Calculated properties

Within r2SCAN, Ti2WIn [P4/mmm, #123] (remark: without LO-TO splitting) is found to have an ω_max(Γ) of 290 cm^-1.
ilmenite-type ZnSiO3 [R-3] (at 2.5 GPa) was studied in r2SCAN+D3(BJ) (remark: without LO-TO splitting), where its ω_max(Γ) equals 811 cm^-1.
Within PBEsol, Ag2CO3 [P21/m] (at 4 GPa) (remark: without LO-TO splitting) is found to have an ω_max(Γ) of 1522 cm^-1.
RbMgSbI6 [P312] was studied in BEEF-vdW (remark: without LO-TO splitting), where its ω_max(Γ) equals 195 cm^-1.
Within PBEsol, HfNbTi2C4 [Pmm2, #25] (remark: without LO-TO splitting) is found to have an ω_max(Γ) of 687 cm^-1.
Within PBEsol, Pb2SrS3 [Immm, #71] (fixed Ba2SrS3 cell) (remark: without LO-TO splitting) is found to have an ω_max(Γ) of 176 cm^-1.
Within SevenNet-0 (machine-learned potential), SrNb2S6 [C2/m] (remark: without LO-TO splitting) is found to have an ω_max(Γ) of 463 cm^-1.
Zn2PtAg [Pmmm, #47] was studied in r2SCAN (remark: without LO-TO splitting), where its ω_max(Γ) equals 184 cm^-1.